When an ordered monolayer of the thiol C11H22S (R-SH → RS* + ½ H2, R = undec-10-enyl) on bare Cu(100) (3.94 molecules per nm², 1 per cell) is calculated with rev-vdW-DF2 (remark: this kind of calculation missed its lab check; without the metal adatoms that real thiolates bind; such tilts were far too large), the tilt of the tails from the surface normal is 47 degrees.